{"compound": "Pnma Co2Si(001)/Fm-3m TiN(100)", "method": "r2SCAN+rVV10", "work of separation W_sep [J/m^2]": 2.37, "minimum interfacial distance [Å]": 1.89, "work function of Co2Si minus that of TiN [eV]": 2.02}
{"compound": "Fm-3m Au(110)/Pnma SrV2O6(001)", "method": "r2SCAN+rVV10", "remark": "this method failed a lab check: work of separation", "work of separation W_sep [J/m^2]": 0.667}
{"compound": "CoSi2/CdZnTe2(110) stack", "method": "r2SCAN", "areal energy density of the interface [J/m^2]": 1.55}
{"compound": "Pm-3m SrTiO3(110)/Pmc2_1 ScAlN2(110) [wurtzite (10-10)]", "method": "r2SCAN+rVV10", "work of separation W_sep [J/m^2]": 1.64, "minimum interfacial distance [Å]": 1.85, "interface dipole (ID) [eV]": 0.115}
{"compound": "strontium arsenate", "space_group": "R-3m", "method": "r2SCAN", "bulk modulus K [GPa]": 92}
{"compound": "R-3m RbSmO2(0001)/P-3m1 MgCl2(0001)", "method": "r2SCAN+rVV10", "work of separation W_sep [J/m^2]": 0.145, "minimum interfacial distance [Å]": 3.57, "interface dipole (ID) [eV]": -0.222}
{"compound": "Cmcm Nb2B3(010)/Pm-3m MgAg(110)", "method": "r2SCAN+rVV10", "work of separation W_sep [J/m^2]": 2.57, "minimum interfacial distance [Å]": 2.79, "work function of Nb2B3 minus that of MgAg [eV]": 0.0238}
{"compound": "P2_1/m HfSe3(001)/Pnma CaMnO3(001)", "method": "r2SCAN+rVV10", "work of separation W_sep [J/m^2]": 0.429, "minimum interfacial distance [Å]": 3.27, "interface dipole (ID) [eV]": -0.292}
{"compound": "I4/mmm Sr4P2O(001)/I4/mmm Rb2CaH4(001)", "method": "r2SCAN+rVV10", "work of separation W_sep [J/m^2]": 0.431, "minimum interfacial distance [Å]": 2.49, "interface dipole (ID) [eV]": 1.25}
{"compound": "Immm CsO(010)/R-3c Al2O3(0001) heterostructure, fit 2", "method": "r2SCAN+rVV10 with HSE06 band edges", "ΔE_v (CsO relative to Al2O3) [eV]": 2.68, "ΔE_c (CsO relative to Al2O3) [eV]": -2.29}
{"compound": "Fm-3m NdSe(100)/Pm-3m PbTiO3(100)", "method": "r2SCAN+rVV10", "remark": "this method failed a lab check: work of separation", "work of separation W_sep [J/m^2]": 1.65}
{"compound": "Pnnm CuSe2(101)/I-42d CuAlTe2(110) interface", "method": "r2SCAN+rVV10 with HSE06 band edges", "remark": "this method failed a lab check: a barrier's change between two metals on one substrate", "electron barrier height [eV]": 1.77, "hole barrier height [eV]": 0.338}